DFT results

gas-phase oxidative addition Rh(C2H4)2(acac) + HCl → RhH(C2H4)2(acac)Cl, acac: acetylacetonate by transition-state theory with Eckart tunneling on r2SCAN-D4//ωB97X-D3(BJ) (remark: the same calculation in ωB97M-V missed its lab check on rates; may be far slower at low pressure) → log₁₀[k∞(100 °C)/(cm³ molec⁻¹ s⁻¹)] -17.8, log₁₀[k∞(200 °C)/(cm³ molec⁻¹ s⁻¹)] -16.8, log₁₀[k∞(300 °C)/(cm³ molec⁻¹ s⁻¹)] -16.1, log₁₀[k∞(400 °C)/(cm³ molec⁻¹ s⁻¹)] -15.6
the gas-phase oxidative addition Ir(C2H4)Cp + NH3 → IrH(C2H4)(NH2)Cp by transition-state theory with Eckart tunneling on r2SCAN-D4//ωB97X-D3(BJ) (remark: the same calculation in ωB97M-V missed its lab check on rates; overstated, as the saddle lies below the reactants; may be far slower at low pressure) → log₁₀[k∞(100 °C)/(cm³ molec⁻¹ s⁻¹)] -11.6, log₁₀[k∞(200 °C)/(cm³ molec⁻¹ s⁻¹)] -12.0, log₁₀[k∞(300 °C)/(cm³ molec⁻¹ s⁻¹)] -12.2, log₁₀[k∞(400 °C)/(cm³ molec⁻¹ s⁻¹)] -12.3
gas-phase ligand-exchange reaction Si(OCH3)4 + SiH2Cl2 → SiCl(OCH3)3 + SiH2ClOCH3 by transition-state theory with Eckart tunneling on ωB97M-V//ωB97X-D3(BJ) (remark: not checked against measurements; part of the path wasn't followed, so the barrier may be higher) → log₁₀[k∞(100 °C)/(cm³ molec⁻¹ s⁻¹)] -28.2, log₁₀[k∞(200 °C)/(cm³ molec⁻¹ s⁻¹)] -25.6, log₁₀[k∞(300 °C)/(cm³ molec⁻¹ s⁻¹)] -23.8, log₁₀[k∞(400 °C)/(cm³ molec⁻¹ s⁻¹)] -22.5
gas-phase reaction HfCpCl3 + Si(OH)(NH2)3 → Hf(OSi(NH2)3)Cl3 + CpH, second reactant: a molecular model of a silanol on nitride; surface modeled: silicon nitride by transition-state theory with Eckart tunneling on PBE0-D3(BJ)//ωB97X-D3(BJ) (remark: not checked against measurements; another of the model's groups binds in the highest saddle, which may lie too low) → log₁₀[k∞(100 °C)/(cm³ molec⁻¹ s⁻¹)] -18.9, log₁₀[k∞(200 °C)/(cm³ molec⁻¹ s⁻¹)] -18.6, log₁₀[k∞(300 °C)/(cm³ molec⁻¹ s⁻¹)] -18.4, log₁₀[k∞(400 °C)/(cm³ molec⁻¹ s⁻¹)] -18.2